With r²SCAN+rVV10, we obtain for the etch step (*Si)2SiBr2 + Br(g) → (*Si)SiBr3 + *Si• (Br• breaking the Si-Si back bond; once the site has reacted with 1 Br2) on (2×1) Si(100) with Br on every dimer atom, one each (1.18 nm² cell) (remark: this method missed its lab check on barriers; a barrierless path may exist; a lower path may exist; includes the strain of a crowded layer; its electronic state is in doubt; one ligand starts as a bridge to another atom; other bonds change too; semilocal DFT tends to lower or remove radicals' barriers; the saddle covers only part of the step) an activation barrier relative to the adsorbed state of 0.59 eV.